| compound | case | theory | remark | passivation reaction energy (negative if exothermic) exchanging atoms with H2 molecules (Fermi level at mid-gap of amorphous InGaZn4O7) [eV] |
|---|---|---|---|---|
| substitutional N on an O site with added H near the amorphous HfO₂/amorphous InGaZn₄O₇ interface | z = 0.5 Å into amorphous InGaZn₄O₇, with z = 0 at interface 1 | HSE06 | one site in one model; the defect moves or rebonds away from this site; its depth differs with its charge; the passivant doesn't stay bonded at the defect; includes a wider rearrangement of the stack; not checked against measurements | -1.16 |